Computed values

r2SCAN+rVV10 run on C12H6N4O2S2 (P21/c) finished: electron effective mass along [100] = 2.4 mₑ, electron effective mass along b = 7.7 mₑ
r2SCAN+rVV10 run on triclinic In2ZnTeS3 (P1, #1) finished: effective mass m_n* for electrons 5° away from [11−1] = 0.17 mₑ, effective mass m_n* for electrons 9° away from [1−10] = 0.21 mₑ, effective mass m_n* for electrons 10° away from [111] = 0.23 mₑ
DFT-r2SCAN run on orthorhombic GdNaGeO4 (Pnma, #62) finished: electron effective mass along [100] = 0.47 mₑ, effective electron mass in the c direction = 0.48 mₑ, electron effective mass along b = 0.51 mₑ
r2SCAN+rVV10 run on monoclinic PaPr2Rb2Se6 (C2/m, #12) finished: CB effective mass m_e* at 12° from the a* direction = 1.3 mₑ, electron effective mass along b = 1.5 mₑ, electron effective mass in a direction tilted 12 degrees from the c axis = 2.0 mₑ
r2SCAN+U run on monoclinic MnLi4Si2O7 (Cc, #9) finished: electron effective mass along b = 0.52 mₑ, CB effective mass m_e* at 9° from the a* direction = 0.54 mₑ, electron effective mass in a direction tilted 9 degrees from the c axis = 0.58 mₑ
r2SCAN+rVV10 run on triclinic C19H11NO3 (P-1, #2) finished: effective mass m_n* for electrons 11° away from [10−1] = 2.8 mₑ, electron effective mass at 20° from the normal to the ac plane = 6.5 mₑ, effective mass m_n* for electrons 26° away from [110] = 8.5 mₑ
r2SCAN+U run on Co2PdRhO6 (R3) finished: conduction-band effective mass parallel to the ab plane = 2.5 mₑ, effective electron mass in the c direction = 6.9 mₑ
DFT-r2SCAN run on monoclinic Re2Pm5O12 (C2/m, #12) finished: electron effective mass along b = 4.4 mₑ, electron effective mass along [100] = 7.9 mₑ
r2SCAN+U run on monoclinic MnMgCaO4F (C2/c, #15) finished: electron effective mass along b = 1.8 mₑ, electron effective mass m_e* at 10° from a = 3.5 mₑ, effective electron mass at 10° to the ab-plane normal = 8.8 mₑ
r2SCAN+rVV10 run on triclinic C8H3ClO3 (P-1, #2) finished: electron effective mass m_e* at 6° from a = 11 mₑ, electron effective mass m_e* (7° off the b-axis) = 18 mₑ, effective electron mass at 6° to the ab-plane normal = 42 mₑ
r2SCAN+U run on tetragonal MoAcO4 (I4_1/a, #88) finished: conduction-band effective mass parallel to the ab plane = 4.4 mₑ, effective electron mass in the c direction = 7.2 mₑ
r2SCAN+rVV10 run on C17H13ClO6 (P-1) finished: effective mass m_n* for electrons 25° away from [1−10] = 4.3 mₑ, CB effective mass m_e* at 28° from the a* direction = 5.6 mₑ, effective mass m_n* for electrons 6° away from [011] = 10 mₑ